We ran harmonic transition-state theory on rev-vdW-DF2 on HCOOH(ads) → CHOH(ads) + O(ads) on Ru(10-15) at a C2H5 precoverage of 5.9 nm⁻² (slab cell with a surface area of 1.35 nm²) (remark: this method missed its lab check on clean surfaces' barriers; the layer has a lower arrangement that the search missed; the layer rearranges into a higher form than its reference, and a lower one may exist; the search may have missed a lower arrangement of the layer) and found that its log10 of the reactive sticking coefficient at 300 °C, neglecting site blocking by the layer is -9.4. We ran rev-vdW-DF2//r²SCAN+rVV10 on the reaction Hf* + 4 F* + H2O(g) → Hf vacancy + HfF3(OH)(g) + HF(g) at a top Hf atom (originally bonded to 6 F; already out on the surface, 6.3 Å from its lattice site) on F-covered monoclinic HfO2(-111), 18.3 F atoms/nm² (rebuilt surface, 1.31 nm² simulation cell) (remark: r2SCAN+rVV10 missed its lab check on which materials etch; the surface has many rebuilt forms, and lower ones may exist; the surface is metastable, as it has a lower form) and found that its overall reaction energy per removed atom is 2.49 eV. We ran r²SCAN + defect scattering theory on an added Mo atom in Mo3Si in Pm-3n (having taken the site of one Si, which it pushed off) (remark: not checked against measurements; less reliable, as a host atom has left its site) and found that its Δρ0/c in the dilute limit is 48.8 μΩ cm per at.%. We ran HSE06 (partly with r²SCAN force constants) + T-matrix and Boltzmann transport on an interstitial Cr atom (Cr_i) in zinc-blende Ge0.5Si0.5 in F-43m, no. 216 (ordered structure, charge state +1, 5 unpaired electrons, phonon-carrier scattering neglected, defect concentration 1×10²⁰ cm⁻³, T = 300 K, RTA) (remark: the same calculation in r2SCAN missed its lab check on dopants that give free carriers; leaves out scattering by the defect's spin or reorientation; the real, disordered material conducts heat much less well) and found that its upper cutoff frequency for 50% of the cumulative phonon thermal conductivity is 1.6 THz and its phonon mean free path (MFP) at which cumulative κ reaches 50% of the total is 940 nm. When water-induced Si–Ge bond scission in aqueous Si(GeH3)(OH)2-GeH3 (a molecular model of SiGe) (extra explicit H2O: 3, medium: pure water, mechanism: associative) is calculated with r²SCAN-D4/SMD//B3LYP-D4 (remark: this method missed its lab check), the ΔG‡(TS1) vs. separated reactants (Si–O formation, 25 °C) is 54.4 kJ/mol, the Gibbs energy change from the separated reactants to the first intermediate (adduct) at 25 °C is 48.0 kJ/mol, the free-energy change from the separated reactants to the second transition state (Si–Ge bond scission accompanied by hydrogen transfer) at 25 °C is 61.1 kJ/mol and the ΔG(IM2) relative to isolated reactants (bond cleaved, new group on central atom, T = 25 °C) is 34.5 kJ/mol. We ran rev-vdW-DF2//r²SCAN+rVV10 on dicobalt hexacarbonyl tert-butylacetylene adsorbed on bare rutile SnO2(110) (adsorbed without dissociation, 0.78/nm²) (remark: not checked against measurements; depends on the slab's thickness) and found that its adsorption energy, negative when adsorption is favourable is -1.12 eV. We ran r²SCAN-D4/SMD//B3LYP-D4 on the aqueous-phase reaction of HF2⁻ with SiH2(SiH3)-SiH3 (Si cluster model) that breaks the Si-Si bond (2 extra explicit H2O, [etchant] = 1 M, associative pathway) (remark: this method missed its lab check; in ωB97M-V/SMD it lies below a neighboring minimum, so is no barrier from that side) and found that its ΔG(TS2, Si–Si cleavage) vs. separated reactants at 25 °C is 96.9 kJ/mol. When a near-interface P vacancy, HfO2 on In-terminated (001) InP (distance into InP from interface 1 of 8.0 Å, interface 1 being the upper (001) face of InP with cation termination, against HfO2, neighbours 4 In) is calculated with HISS (remark: one site in one model; not converged with the cell's size; the same calculation in HSE06 missed its lab check), the U_eff (q = +2) is -0.36 eV, the U_eff (q = +1) is 1.17 eV and the U_eff (q = 0) is -0.22 eV. We ran LAK on r²SCAN geometries on an O atom (bonded to 2 In and 2 Zn; 3.99 Å from the defect) at an O vacancy (charge 0; the missing O was bonded to 1 In and 3 Zn; nearest metals Zn at 1.7 Å, Zn at 1.9 Å, Zn at 2.0 Å, In at 2.6 Å and Zn at 3.1 Å) in amorphous In-Zn oxide (In:Zn = 1:5) (remark: such values missed their lab check; a learned potential made the glass; it may ionize in a larger cell) and found that its C_Q(¹⁷O) is -2.44 MHz. When an O atom (in CH2O; bonded to C, and to 2 Al of the surface) of the adsorbed product of the step OMe* → H2C=O* + H* (earlier: OMe is adsorbed alone) on clean Al(111) surface (0.91 nm⁻² coverage) is calculated with r²SCAN+rVV10 (remark: the product may have lower forms), the r(O-C) is 1.49 Å, the shortest adsorbate–surface O–Al distance is 1.87 Å, the longest O–Al bond length to the surface is 1.88 Å and the height along the surface normal, measured from the adsorbate-free slab's topmost heavy atom is 1.2 Å. When SrF2 in Fm-3m (fluorite-type structure, in shear on (001) along [100], other stresses relaxed) is calculated with r2SCAN (remark: past the first instability in r2SCAN), the elastic strain energy per atom at a shear strain of 28% is 130.9 meV atom⁻¹, the elastic strain energy per atom at a shear strain of 31.5% is 164.7 meV atom⁻¹, the elastic strain energy per atom at a shear strain of 35% is 201.2 meV atom⁻¹, the elastic strain energy per atom at a shear strain of 38.5% is 239.4 meV atom⁻¹, the elastic strain energy per atom at a shear strain of 42% is 277.7 meV atom⁻¹ and the elastic strain energy per atom at a shear strain of 45.5% is 316.1 meV atom⁻¹. When interstitial W diffusion in RhSi in Pnma, no. 62 (short axis b, intermediate axis a, long axis c) is calculated with r2SCAN, the Bader atomic charge of tungsten in the transition-state configuration is 0.44 e, the magnetic moment of W at the transition state is 0 Bohr magnetons, the transition-state relaxation volume is 22.2 Å3, the minimum W-Si distance at the transition state is 2.36 Å and the minimum W-Rh distance at the transition state is 2.46 Å.